Task: estimate the DFT (PBE) result for Ba<sub>2</sub>Cr<sub>2</sub>V<sub>3</sub>O<sub>9</sub> in P4/mmm, no. 123.
Answer: modulus of rigidity 114.8 GPa and E-modulus 277 GPa

Q: What does DFT (r2SCAN) give for K3YV2O8 in P-3m1?
A: The calculated band-gap energy is 3.80 eV.

Task: estimate the DFT (r2SCAN) result for Na2PbCdO4 in C2/m.
Answer: ΔH<sub>f</sub> -1.43 eV/atom

Q: What does DFT (r2SCAN) give for HfZrAuZn in P4/nmm, no. 129?
A: The ΔH<sub>f</sub> is -0.34 eV/atom.

Q: What does DFT (r2SCAN) give for LuPb2 in Cmcm?
A: The magnetic moment is 0.00 μB per atom.

Q: What does DFT (r2SCAN) give for TiRuAs in Pnma, no. 62?
A: The ΔH<sub>f</sub> is -0.77 eV/atom.

Q: What does DFT (PBE) give for CsRaBi in P4/nmm, no. 129?
A: The ΔH<sub>f</sub> is -0.62 eV/atom.

Q: What does the RPA on formation and cohesion (on PBEsol's orbitals) give for Mg4NiRh in I422?
A: The RPA formation energy is -0.27 eV/atom.

Task: estimate the DFT (r2SCAN) result for CsLi<sub>2</sub>Sn<sub>2</sub>Ge<sub>2</sub> in R-3m, no. 166.
Answer: calculated density 4.67 g/cc, formation energy ΔE<sub>cp</sub> relative to the most competing phases 83 meV/atom, E<sub>coh</sub> per atom 2.81 eV/atom and electronic DOS g(E<sub>F</sub>) 0.18 per eV per atom

Q: What does r2SCAN+U give for BaLaCrO<sub>4</sub> in Cmc2<sub>1</sub>, no. 36?
A: The calculated band-gap energy is 2.61 eV.

Task: estimate the GW (G0W0 from r2SCAN) result for Be<sub>2</sub>B<sub>2</sub>O<sub>5</sub> in P2<sub>1</sub>, no. 4 (start: r²SCAN).
Answer: calculated band-gap energy 11.58 eV

Q: What does DFT (r2SCAN) give for U<sub>2</sub>N<sub>2</sub>S in P-3m1, no. 164?
A: The −ΔE<sub>rxn</sub> with H2O(s) is 1.09 eV per molecule.

Q: What does DFT (r2SCAN) give for Y<sub>2</sub>AuBi in I4/mmm, no. 139?
A: The max. atomic moment is 0.33 μ_B, the μ<sub>0M</sub> is 0.14 T, the magnitude of the spin polarization at the Fermi level is 31 % and the energy advantage of parallel spin alignment over the best alternative arrangement is 8 meV per magnetic atom.

Task: estimate the DFT (r2SCAN) result for Rb2BiO3 in Cm.
Answer: ΔH<sub>f</sub> -1.37 eV/atom

Q: What does hybrid DFT (HSE06) give for CaMgCdP<sub>2</sub> in P3m1, no. 156?
A: The magnetic moment is 0.00 μB per atom.

Task: estimate the DFT (r2SCAN) result for KCu<sub>6</sub>Sn<sub>2</sub> in P4/mmm, no. 123.
Answer: volume per atom 18.2 A^3/atom